According to LDA, Sr2Zr2N5 (strontium zirconium nitride) in P4/mmm, No. 123 has a lowest zone-centre optic mode frequency (negative when imaginary) of 66.41 cm⁻¹.